Simulation summary

tetragonal Zn<sub>2</sub>NiPd (space group P4/mmm, tetragonal) (ε_[110] = +1.6%, uniaxial) was studied in GGA-PBE, where its calculated band gap E<sub>g</sub> equals 0.0 eV.
Within WC, monoclinic AlGaInSb<sub>3</sub> (space group Cm, monoclinic) is found to have a calculated band gap E<sub>g</sub> of 0.2 eV.
Within GGA-PBEsol, orthorhombic Al<sub>4</sub>O<sub>5</sub> (space group Cmcm, orthorhombic) (under an applied pressure of 7.5 GPa) is found to have a calculated band gap E<sub>g</sub> of 0.9 eV.
Within RPBE, trigonal TaSi<sub>5</sub>C<sub>6</sub> (space group P3m1, trigonal) ((0001) in-plane biaxial strain of +3%, no out-of-plane cell relaxation) is found to have a calculated band gap E<sub>g</sub> of 0.0 eV.
PbSnO2 (space group Pma2) (+2% biaxial strain in the (001) plane) was studied in LAK (remark: doubtful: the k-points may have missed a band edge, or a crossing of bands), where its calculated band gap E<sub>g</sub> equals 2.0 eV.
Within SCAN, orthorhombic ordered Sn<sub>0.5</sub>Ge<sub>0.5</sub>O<sub>2</sub> (space group Pnc2, orthorhombic) is found to have a calculated band gap E<sub>g</sub> of 1.9 eV.
trigonal ZnPbMgS<sub>3</sub> (space group P3m1, trigonal) was studied in HSE03, where its calculated band gap E<sub>g</sub> equals 1.2 eV.
Within GGA-PBE, tetragonal AlGa<sub>2</sub>Pd<sub>3</sub>I<sub>2</sub> (space group I-4m2, tetragonal) is found to have a calculated band gap E<sub>g</sub> of 0.0 eV.
Within PBE0@PBE, tetragonal ZrHfGe<sub>2</sub>O<sub>8</sub> (space group I-4, tetragonal) is found to have a calculated band gap E<sub>g</sub> of 6.5 eV.
Cs3MgBr5 (space group I4/mcm) was studied in HSE06, where its calculated band gap E<sub>g</sub> equals 5.1 eV.
A sheet of ZrWS2Se2 was studied in r²SCAN, where its calculated band gap E<sub>g</sub> equals 0.0 eV.
Within HSE06, tetragonal ordered Rb<sub>0.5</sub>K<sub>0.5</sub>Cl (space group P4/mmm, tetragonal) is found to have a calculated band gap E<sub>g</sub> of 6.2 eV.